{"formula": "gaseous OCH2CF3⁻", "case": "singlet, anion of: 2,2,2-trifluoroethoxyl radical", "xc": "ωB97X-D3(BJ)", "Hirshfeld charge q(O) [e]": -0.58, "Hirshfeld charge summed over the atoms of the CH₂ moiety [e]": -0.17, "net Hirshfeld charge on the carbon atom carrying no hydrogen atoms [e]": 0.15, "minimum Hirshfeld charge on a single F atom [e]": -0.14, "maximum Hirshfeld atomic charge q_max(F) [e]": -0.12}